Simulation summary

| Compound | Functional | Distance from the site [Å] | Shift of the vacuum level [eV] |
|---|---|---|---|
| C2H4/MgO(001) (Ca site, ε = −3%) | PBE-D3 | 3.01 | -0.26 |